Computed values

| formula | case | theory | remark | minimum eigenvalue of the elastic dipole tensor P(q = +2), electron chemical potential at the VBM (positive for a defect that expands the host) [eV] | intermediate principal value of the elastic dipole tensor (positive = expansive) for charge state +2, Fermi level at the VBM [eV] | largest principal elastic dipole component, q = +2, Fermi level referenced to and set at the VBM (positive sign for lattice dilation) [eV] |
|---|---|---|---|---|---|---|
| baddeleyite-type HfO₂ | nearest-neighbor S(O)–Cuᵢ pair, lowest formation energy configuration for each q | DD-r²SCAN | the supercell may bias an open shell's anisotropy; not checked against measurements | 7.7 | 13.0 | 32.5 |